DFT results

amorphous InGaZnO4, O atom (bonded to 1 In and 2 Ga at 1.83 to 2.20 Å), no defects, quench #3 by r2SCAN (remark: such values missed their lab check; a learned potential made the glass) → C_Q (e²qQ/h) of ¹⁷O 4.84 MHz, ηQ 0.13